Simulation summary

- L10 NiPd (P4/mmm, #123): revTPSS (remark: doubtful: the cell and its end members may not have kept one structure) alloy formation energy referenced to the Fm-3m phases of nickel and palladium 38.80 meV per atom
- cubic NiPd3 (Pm-3m, #221): r²SCAN (remark: doubtful) alloy formation energy referenced to the Fm-3m phases of nickel and palladium 18.24 meV per atom